Computed values

We ran r2SCAN+U on SrCaCuP2O8 in P-1, No. 2 and found that its ΔEf is -2.7 eV atom⁻¹. We ran HSEsol on BeGeAs2 in I-42d and found that its ΔEf is -0.3 eV atom⁻¹. When AgPd2Ba6 in P-31m, No. 162 is calculated with DFT (r2SCAN), the ΔEf is -0.3 eV atom⁻¹. We ran DFT (r2SCAN) on orthorhombic Mo9Se11 and found that its ΔEf is -0.6 eV atom⁻¹.